Calculated properties

compound & symmetry & theory & net magnetization [μB per atom] \\
\hline
orthorhombic Sc3MgIn & No. 63 & r2SCAN & 0.16 \\
triclinic Mg2Pd13 & No. 2 & r2SCAN & 0.14 \\